First-principles data

Task: estimate the DFT (PBEsol) result for zircon-type ScPO4 (space group No. 141) (-0.75% [110] uniaxial strain).
Answer: energy relative to the unstrained cell 0.219 meV/atom and uniaxial stress, positive in tension -0.847 GPa

Q: What does DFT (LDA) give for CuAlF2Cl2 (space group No. 99)?
A: The calculated band gap is 0.92 eV.